{"compound": "TaV2", "space_group": "P6_3/mmc", "method": "DFT-r2SCAN", "plasma frequency [eV]": 2.43, "Fermi velocity vF (rms) [×10⁵ m/s]": 2.11, "bulk resistivity × electron mean free path [×10⁻¹⁶ Ω m²]": 20.4, "minimum plasma frequency [eV]": 2.33, "highest plasma frequency ωp in any direction [eV]": 2.48, "resistivity–mean free path product along the best axis [×10⁻¹⁶ Ω m²]": 19.3}
{"compound": "CaMgSn5", "space_group": "Cmmm", "method": "DFT-r2SCAN", "mean Bader basin volume V_Bader of Ca [Å3]": 15.0, "mean Bader basin volume V_Bader of Mg [Å3]": 8.8, "mean Bader basin volume V_Bader of Sn [Å3]": 34.2}
{"compound": "Cs2AgYF6", "space_group": "Fm-3m", "method": "r2SCAN shifted to the HSE06 gap", "photon energy at which the direct absorption coefficient reaches 10 μm⁻¹ [eV]": 8.47, "direct absorption coefficient at 589 nm [per μm]": 0.00, "ideal solar cell efficiency η (thickness L = 0.5 μm, direct absorption) [%]": 0.0}
{"compound": "CaCuF4", "space_group": "Pnc2", "method": "r2SCAN shifted to the HSE06 gap", "long-wavelength refractive index": 1.50, "optical permittivity ε_opt": 2.25, "refractive index n (λ = 589 nm)": 1.51, "long-wavelength birefringence": 0.021, "optical birefringence at 589 nm": 0.020, "reciprocal dispersive power": 52}
{"compound": "KCeAgTe3", "space_group": "P21/m", "method": "r2SCAN+rVV10", "total magnetic moment per atom [μB per atom]": 0.00}
{"compound": "CoNiAs2", "space_group": "P-3m1", "method": "DFT-r2SCAN", "remark": "metallic, and in good metals electrons carry most of the heat", "bulk/shear modulus ratio": 2.33, "longitudinal speed of sound [km s⁻¹]": 5.45, "vt [km s⁻¹]": 2.85, "average acoustic velocity [km s⁻¹]": 3.19, "Debye temperature (ΘD) [K]": 396, "κ_min [W/m-K]": 1.1}
{"compound": "BiRuSbO6", "space_group": "P-31c", "method": "DFT-HSE06", "computed smallest valence-to-conduction band separation at the same k-point [eV]": 1.77}
{"compound": "YPt9In2", "space_group": "P4/mmm", "method": "DFT-r2SCAN", "nearest-neighbour Pt–In distance [Å]": 2.83, "Pt–Pt nearest-neighbor distance [Å]": 2.83, "nearest-neighbour Y–Pt distance [Å]": 2.86}
{"compound": "Ba2CuAgN", "space_group": "P2_1/m", "method": "r2SCAN+rVV10", "Ba 5d PDOS at EF (states/eV/Ba atom)": 0.31, "Cu 3d PDOS at EF (states/eV/Cu atom)": 0.078, "Ag 4d PDOS at EF (states/eV/Ag atom)": 0.017, "N 2p PDOS at EF (states/eV/N atom)": 0.15}
{"compound": "KCrVCl6", "space_group": "P-31c", "method": "r2SCAN+U+rVV10 shifted to the HSE06 gap", "refractive index perpendicular to the c axis at 589 nm": 2.96, "n (E ∥ c, λ = 589 nm)": 1.77}
{"compound": "Ca2InGaS5", "space_group": "Cmc2_1", "method": "DFT-r2SCAN", "bandgap pressure coefficient αP [meV/GPa]": -6.5, "computed hydrostatic deformation potential of the gap (dE_g/dlnV) [eV]": 0.33, "computed dE_g^dir/d ln V [eV]": -0.07, "inverse volume compressibility [GPa]": 49.9}
{"compound": "C18H14F4N2O2", "space_group": "P-1", "method": "r2SCAN+rVV10", "magnitude of CQ(N) [MHz]": 3.89, "N NQR frequency ν_NQR (highest line) [MHz]": 3.11}
{"compound": "La2Pd4Ge3P", "space_group": "P-4m2", "method": "DFT-r2SCAN", "second-order elastic constant C11 [GPa]": 160, "second-order elastic constant C12 [GPa]": 82.7, "second-order elastic constant C13 [GPa]": 102, "second-order elastic constant C33 [GPa]": 163, "second-order elastic constant C44 [GPa]": 40.5, "second-order elastic constant C66 [GPa]": 29.8}
{"compound": "KPaSb2", "space_group": "R-3m", "method": "r2SCAN+rVV10 shifted to the HSE06 gap", "long-wavelength refractive index": 3.36, "optical permittivity ε_opt": 11.3, "refractive index n (λ = 589 nm)": 3.04, "long-wavelength birefringence": 0.868, "optical birefringence at 589 nm": 0.219, "photon energy at which the direct absorption coefficient reaches 1 μm⁻¹ [eV]": 1.61}
{"compound": "Ti8V2Ir", "space_group": "C2/m", "method": "DFT-r2SCAN", "mean Bader basin volume V_Bader of Ti [Å3]": 13.8, "mean Bader basin volume V_Bader of V [Å3]": 19.6, "mean Bader basin volume V_Bader of Ir [Å3]": 29.4}
{"compound": "Fe2Ni3", "space_group": "R-3m", "method": "DFT-r2SCAN", "bulk modulus B [GPa]": 195}
{"compound": "EuFe2Si2", "space_group": "I4/mmm", "method": "DFT-r2SCAN", "unscreened intraband plasma energy [eV]": 1.99, "first (lowest) plasmon energy [eV]": 16.03, "solar energy absorption of an opaque layer [%]": 48, "daylight transmittance of a 10 nm film [%]": 28, "average interband dielectric loss factor ε″ over the 800–2500 nm band": 33}
{"compound": "LaPd8", "space_group": "I4/mmm", "method": "DFT-r2SCAN", "resistivity–mean free path product along the worst axis [×10⁻¹⁶ Ω m²]": 13.2}
{"compound": "Sr3Ca12Mg", "space_group": "P4/mmm", "method": "DFT-r2SCAN", "computed electronic band gap [eV]": 0.00}
{"compound": "SrNi4Al8", "space_group": "I4/mmm", "method": "DFT-r2SCAN", "abs. cross section per particle volume (small sphere in water, 400–700 nm) [μm²/μm³]": 12, "abs. cross section per particle volume (small sphere in water, 700–1350 nm) [μm²/μm³]": 5.7}
{"compound": "RbEuGaTe3", "space_group": "Cmcm", "method": "r2SCAN+rVV10", "volume per atom [Å³/atom]": 36.6}
{"compound": "TlBaUSe4", "space_group": "I4mm", "method": "r2SCAN+rVV10", "total magnetic moment per atom [μB per atom]": 0.00}
{"compound": "Y2RuGe", "space_group": "P2_1/m", "method": "DFT-r2SCAN", "magnitude of CQ(Ge) [MHz]": 13.4, "Ge NQR frequency ν_NQR (highest line) [MHz]": 2.07}
{"compound": "BaLa8Co4", "space_group": "I4/m", "method": "DFT-r2SCAN", "Ba 5d PDOS at EF (states/eV/Ba atom)": 1.15, "La 5d PDOS at EF (states/eV/La atom)": 0.70, "La 4f PDOS at EF (states/eV/La atom)": 0.067, "Co 3d PDOS at EF (states/eV/Co atom)": 0.22}